Computed values

| compound | symmetry | system | theory | isotropic ¹¹B hyperfine coupling a [MHz] | axial ¹¹B hyperfine coupling b (A∥ = a + 2b) [MHz] | net spin on the atom (in its Voronoi cell) [electrons] |
|---|---|---|---|---|---|---|
| BN | F-43m | vanadium (V, which isn't a vacancy) on B's site, charge -1, spin 3/2, about C3v symmetry, nucleus: B with 4 N at 1.50 to 1.59 Å, 2.57 Å from the atom with the most spin, mean of 3 alike | DD-PBE0 on HSE06 geometries | 3.11 | 1.34 | 0.018 |